DFT results

r²SCAN run on GaIn5P4Sb2 (Cm, No. 8), biaxially strained by +1.6% in the (001) plane finished: ΔE vs. the undeformed cell = 4.311 meV atom⁻¹, average in-plane stress (tensile positive) = 1.566 GPa